monoclinic ZrO2 in P21/c, interstitial H next to interstitial H, charge +1, spin 1/2, about C1 symmetry, nucleus: Zr with 7 O at 2.07 to 2.27 Å, 3.25 Å from the atom with the most spin / PBEsol on HSE06 geometries (remark: hardly checked against measurements for such a metal; this charge is never the stable one; the orbital term is left out, and may be large; the isotropic part lacks core polarization) / ⁹¹Zr anisotropic hyperfine coupling constant b (A∥ = a + 2b): -5.28 MHz